First-principles data

Task: estimate the r2SCAN+rVV10 result for an isolated Ir adatom on Ir(111) with in-surface Mn at a concentration of 1/4 ML (remark: this method missed its lab check on metal adatoms; the added element's arrangement is assumed).
Answer: adsorption energy from the free atom (negative if bound) -5.924 eV

Q: What does HSE06+D3(BJ)//r2SCAN+rVV10 give for a single Mn adatom on Si(100)-(2×1), with one Cl on each dimer atom (remark: the same calculation in r2SCAN+rVV10 missed its lab check on metal adatoms; the adatom is metastable, as it's lower once it enters or rearranges the surface; may depend on the cell and k-mesh)?
A: The adsorption energy from the free atom (negative if bound) is -1.456 eV.

Task: estimate the DFT (PBEsol) result for a lone Co ad-atom directly on GaAs(110), with no layer in between (remark: the same calculation in r2SCAN+rVV10 missed its lab check on metal adatoms; it lies within the top layers, so is no ordinary adatom).
Answer: adsorption energy from the free atom (negative if bound) -4.026 eV

Task: estimate the rev-vdW-DF2 result for Au/NiSi(010) (single adatom, clean surface, Pnma setting with b shortest) (remark: the same calculation in r2SCAN+rVV10 missed its lab check on metal adatoms; the thin slab distorts; the surface is metastable, as it has a lower form).
Answer: adsorption energy from the free atom (negative if bound) -3.723 eV

Task: estimate the r2SCAN+rVV10 result for an isolated Rh adatom on Rh(111) with in-surface Cr at a concentration of 1/4 ML (remark: this method missed its lab check on metal adatoms; the program warned about an electronic state; the added element's arrangement is assumed).
Answer: adsorption energy from the free atom (negative if bound) -4.319 eV

Q: What does rev-vdW-DF2 give for B/θ-TaN(0001) (single adatom, clean Ta-terminated surface) (remark: not checked against measurements)?
A: The adsorption energy from the free atom (negative if bound) is -5.957 eV.

Q: What does r2SCAN+rVV10 give for an isolated Co adatom on a pseudomorphic Cu monolayer on Mo(110) (remark: this method missed its lab check on metal adatoms; the adatom is metastable, as it's lower once it enters or rearranges the surface; it's partly embedded in the top layer; the added element's arrangement is assumed)?
A: The adsorption energy from the free atom (negative if bound) is -3.753 eV.

Q: What does RPBE give for an isolated Ru adatom on a pseudomorphic Ta monolayer on W(110) (remark: the same calculation in r2SCAN+rVV10 missed its lab check on metal adatoms; the added element's arrangement is assumed)?
A: The adsorption energy from the free atom (negative if bound) is -6.106 eV.

Task: estimate the RPBE result for a single Mo adatom on Cu(111) with both in-plane lattice constants reduced by 3% (remark: the same calculation in r2SCAN+rVV10 missed its lab check on metal adatoms).
Answer: adsorption energy from the free atom (negative if bound) -1.969 eV

Task: estimate the RPBE result for a single W adatom on Ta(110) with In in a quarter of its top layer (remark: the same calculation in r2SCAN+rVV10 missed its lab check on metal adatoms; the added element's arrangement is assumed).
Answer: adsorption energy from the free atom (negative if bound) -5.494 eV

Q: What does RPBE give for a single Ru adatom on Ru(0001) with 1.5% in-plane biaxial compression (remark: the same calculation in r2SCAN+rVV10 missed its lab check on metal adatoms; functionals disagree on its spin)?
A: The adsorption energy from the free atom (negative if bound) is -4.670 eV.

Task: estimate the RPBE result for a single Au adatom on Pt(111) (remark: the same calculation in r2SCAN+rVV10 missed its lab check on metal adatoms).
Answer: adsorption energy from the free atom (negative if bound) -2.314 eV